{"compound": "Hf3NiIr2Cu3Al3", "space_group": "Imm2", "method": "LDA", "remark": "doubtful: it includes the strain energy of another functional's geometry", "ΔH_mix relative to HfIrCuAl (F4̄3m) and HfNiCuAl (F4̄3m) [meV per atom]": 2.387}